Simulation summary

Compound & Symmetry & System & Functional & Result \\
\hline
silicon (Si) & - & pair made of Al on a lattice site and interstitial Co (Al$_{Si}$–Co$_{i}$), charge 0, spin 1, about C3v symmetry, nucleus: Si with 4 Si at 2.36 to 2.39 Å and 1 Co at 2.77 Å, 2.77 Å from the atom with the most spin, mean of 3 alike & HSE06 & net unpaired spin inside the atomic Voronoi polyhedron -0.006 electrons; s-orbital spin population in the atom's PAW sphere 0.002 electrons; local p-channel spin population (PAW-sphere projection) -0.005 electrons; d-projected spin magnetization within the atom's PAW sphere 0.002 electrons \\
4H-silicon carbide & P6$_3$mc, no. 186 & pair made of P on the Si site and a Si vacancy (P$_{Si}$–V$_{Si}$), 4H polytype, charge 0, spin 3/2, on the hexagonal site of Si and the quasi-cubic site of Si, about Cs symmetry, nucleus: Si with 4 C at 1.83 to 1.92 Å, 4.92 Å from the atom with the most spin, mean of 2 alike & PBEsol on HSE06 geometries & net unpaired spin inside the atomic Voronoi polyhedron 0.013 electrons \\
baddeleyite-type hafnia & - & La on the Hf site (La$_{Hf}$), charge 0, spin 1/2, about C1 symmetry, nucleus: Hf with 7 O at 2.02 to 2.46 Å, 2.04 Å from the atom with the most spin & DD-PBE0 on HSE06 geometries & net unpaired spin inside the atomic Voronoi polyhedron -0.014 electrons \\